DFT results

CoPt₂Ge₄ in No. 12 by DFT-r2SCAN => distance between the nearest cobalt and germanium atoms 2.39 Å, distance between the nearest platinum and germanium atoms 2.51 Å
ordered Mg₀.₅Zn₀.₅Ni₃N in No. 225 by DFT-r2SCAN => distance between the nearest nickel and nitrogen atoms 1.88 Å, distance between the nearest magnesium and nickel atoms 2.65 Å, distance between the nearest nickel and zinc atoms 2.65 Å
La₃ON₂ in No. 71 by DFT-r2SCAN => distance between the nearest lanthanum and nitrogen atoms 2.58 Å, distance between the nearest lanthanum and oxygen atoms 2.63 Å
K3GaH6 in Cmc21 by DFT-r2SCAN => distance between the nearest gallium and hydrogen atoms 1.58 Å, distance between the nearest potassium and hydrogen atoms 2.76 Å
Zr₄GaSnN₂ in No. 187 by DFT-r2SCAN => distance between the nearest zirconium and nitrogen atoms 2.26 Å, distance between the nearest zirconium and gallium atoms 2.92 Å, distance between the nearest zirconium and tin atoms 3.06 Å
CoInTaSe₃ in No. 11 by DFT-r2SCAN => distance between the nearest cobalt and selenium atoms 2.37 Å, distance between the nearest tantalum and selenium atoms 2.52 Å, distance between the nearest indium and selenium atoms 3.04 Å
Ac4AsSe2S in P2/m by r2SCAN+rVV10 => distance between the nearest actinium and sulfur atoms 3.07 Å, distance between the nearest actinium and arsenic atoms 3.10 Å, distance between the nearest actinium and selenium atoms 3.17 Å
Zr₆RhBi in No. 200 by DFT-r2SCAN => shortest Zr–Zr distance 2.65 Å, distance between the nearest zirconium and rhodium atoms 3.08 Å, distance between the nearest zirconium and bismuth atoms 3.13 Å
Y₁₀In₃Sn₃ in No. 189 by DFT-r2SCAN => distance between the nearest yttrium and tin atoms 3.10 Å, distance between the nearest yttrium and indium atoms 3.11 Å
BaEuH₂I₂ in No. 99 by r2SCAN+rVV10 => distance between the nearest europium and hydrogen atoms 2.56 Å, distance between the nearest barium and hydrogen atoms 2.65 Å, distance between the nearest hydrogen and iodine atoms 3.35 Å, distance between the nearest barium and iodine atoms 3.49 Å
Zr₂O in No. 58 by DFT-r2SCAN => distance between the nearest zirconium and oxygen atoms 2.29 Å
PuRuB2 in Pnma by DFT-r2SCAN => shortest B–B distance 1.73 Å, distance between the nearest ruthenium and boron atoms 2.25 Å, distance between the nearest plutonium and boron atoms 2.65 Å
La2NiGa7 in P4mm by DFT-r2SCAN => distance between the nearest nickel and gallium atoms 2.35 Å, shortest Ga–Ga distance 2.48 Å, distance between the nearest lanthanum and gallium atoms 3.21 Å
AcTc₂O₈Br in No. 12 by DFT-r2SCAN => distance between the nearest technetium and oxygen atoms 1.68 Å, distance between the nearest actinium and oxygen atoms 2.58 Å, distance between the nearest actinium and bromine atoms 3.09 Å
GdB2 in P6/mmm by DFT-r2SCAN => shortest B–B distance 1.90 Å, distance between the nearest gadolinium and boron atoms 2.75 Å
Sc₃CSe₂ in No. 71 by DFT-r2SCAN => distance between the nearest scandium and carbon atoms 2.32 Å, distance between the nearest scandium and selenium atoms 2.66 Å
Sr2Pt5Si3 in Ibam by DFT-r2SCAN => distance between the nearest platinum and silicon atoms 2.40 Å, distance between the nearest strontium and platinum atoms 3.11 Å
Zr₂TiNi₃PdAs₄ in No. 6 by DFT-r2SCAN => distance between the nearest nickel and arsenic atoms 2.30 Å, distance between the nearest palladium and arsenic atoms 2.54 Å, distance between the nearest zirconium and arsenic atoms 2.66 Å, distance between the nearest titanium and arsenic atoms 2.67 Å
Li₂PbUO₆ in No. 146 by DFT-r2SCAN => distance between the nearest lithium and oxygen atoms 1.98 Å, distance between the nearest uranium and oxygen atoms 2.07 Å, distance between the nearest lead and oxygen atoms 2.15 Å
CsCr(PO₄)₂ in No. 147 by r2SCAN+U => distance between the nearest phosphorus and oxygen atoms 1.50 Å, distance between the nearest chromium and oxygen atoms 1.87 Å, distance between the nearest cesium and oxygen atoms 3.12 Å
SmTb₂YN₄ in No. 10 by DFT-r2SCAN => distance between the nearest terbium and nitrogen atoms 2.46 Å, distance between the nearest yttrium and nitrogen atoms 2.47 Å, distance between the nearest samarium and nitrogen atoms 2.49 Å
CaAl₂B₂₈ in No. 1 by DFT-r2SCAN => shortest B–B distance 1.72 Å, distance between the nearest aluminum and boron atoms 2.02 Å, distance between the nearest calcium and boron atoms 2.46 Å
Y₆Ge₃SeS₂ in No. 12 by DFT-r2SCAN => distance between the nearest yttrium and germanium atoms 2.84 Å, distance between the nearest yttrium and sulfur atoms 2.89 Å, distance between the nearest yttrium and selenium atoms 2.94 Å
La₅FePb₃ in No. 193 by DFT-r2SCAN => distance between the nearest lanthanum and iron atoms 3.00 Å, distance between the nearest lanthanum and lead atoms 3.33 Å
SnVO(PO₄) in No. 2 by r2SCAN+U => distance between the nearest phosphorus and oxygen atoms 1.53 Å, distance between the nearest vanadium and oxygen atoms 1.96 Å, distance between the nearest tin and oxygen atoms 2.13 Å
HfPt₅ in No. 65 by DFT-r2SCAN => distance between the nearest hafnium and platinum atoms 2.77 Å, shortest Pt–Pt distance 2.79 Å
Rb₂PbO₃ in No. 36 by DFT-r2SCAN => distance between the nearest lead and oxygen atoms 2.03 Å, distance between the nearest rubidium and oxygen atoms 2.80 Å
CsCa₂Br₅ in No. 71 by r2SCAN+rVV10 => distance between the nearest calcium and bromine atoms 2.87 Å, distance between the nearest cesium and bromine atoms 3.72 Å
LaMgSi in No. 129 by DFT-r2SCAN => distance between the nearest magnesium and silicon atoms 2.78 Å, distance between the nearest lanthanum and silicon atoms 3.23 Å
FePa6Cl15 in I4/mmm by r2SCAN+U+rVV10 => distance between the nearest iron and protactinium atoms 2.49 Å, distance between the nearest protactinium and chlorine atoms 2.72 Å
Ba₃Fe₂NpO₉ in No. 164 by r2SCAN+U => distance between the nearest iron and oxygen atoms 1.97 Å, distance between the nearest neptunium and oxygen atoms 2.07 Å, distance between the nearest barium and oxygen atoms 2.83 Å
CaMnSb3 in Pbcm by DFT-r2SCAN => distance between the nearest manganese and antimony atoms 2.76 Å, shortest Sb–Sb distance 2.96 Å, distance between the nearest calcium and antimony atoms 3.23 Å